compound; space group; method; ε_misfit (best symmetry-preserving match on diamond(001)) [%]; minimum coincidence cell area on a diamond(001) substrate for lattice mismatch up to 2% [Å²]; epitaxial strain on diamond (001) (best simple symmetry-preserving lattice match) [%]; misfit strain for the best simple match to diamond(001) [%]
CuAl2-type Zr2Fe; -; r2SCAN meta-GGA; 24.0; 171; 24.0; 7.5
tetragonal SrPd2Si2; I4/mmm; r2SCAN meta-GGA; 16.7; 152; 16.7; 14.1
tetragonal SrTa2Ir2; I4/mmm; r2SCAN meta-GGA; 12.7; 82; 12.7; 12.7
tetragonal La4Mg; I4/mmm; r2SCAN meta-GGA; 7.6; 57; 7.6; 7.6